First-principles data

Q: What does HSE give for trigonal Ba3TiO5 in P3121?
A: The computed VBM–CBM gap is 4.8 eV.

Q: What does HSE give for TlGaO2 in I-42d?
A: The computed VBM–CBM gap is 3.5 eV.

Task: estimate the r²SCAN result for tetragonal LiCa7Te8F48 in I4mm.
Answer: computed VBM–CBM gap 0.5 eV

Task: estimate the HSE result for orthorhombic V2SiO4 in Pnma.
Answer: computed VBM–CBM gap 3.0 eV

Q: What does r²SCAN give for hexagonal Sc3TiAs4 in P63/mmc?
A: The computed VBM–CBM gap is 0.0 eV.

Q: What does r2SCAN+rVV10 give for monoclinic Zr5ZnSb2 in C2?
A: The computed VBM–CBM gap is 0.0 eV.

Q: What does r²SCAN give for Sc3Re2Si3 in Cmcm?
A: The computed VBM–CBM gap is 0.0 eV.

Q: What does HSE give for PtSiS in Pbca?
A: The computed VBM–CBM gap is 1.8 eV.